formula & symmetry & method & result \\
\hline
Y3IrNi2 & P4/mmm & MACE-MPA-0 (machine-learned potential) & G$_{H}$ 32.51 GPa; isotropic Young's modulus in the Voigt–Reuss–Hill (VRH) scheme 87.25 GPa; elastic stiffness constant C$_{11}$ 140.4 GPa; elastic stiffness constant C$_{12}$ 71.97 GPa; elastic stiffness constant C$_{13}$ 63.68 GPa; elastic stiffness constant C$_{33}$ 148.9 GPa \\
orthorhombic Hf1 Li1 N1 O1 & Pmmn & HSE06 & ΔE$_{f}$ -2.33 eV/atom \\